DFT (PBEsol) gives Mg3Mn4O7 [Immm] (under biaxial strain of -2.4% in the (100) plane) a largest Mg–ligand distance in the first coordination shell of 2.170 Å and a lattice strain Δd/d0 of the (100) planes of 1.772 %.
DFT (PBEsol) gives MgPtTiO4 [Imma] (uniaxially strained by +1% along [001]) a largest Mg–ligand distance in the first coordination shell of 2.071 Å and a mean transverse strain ε_trans of -0.330 %.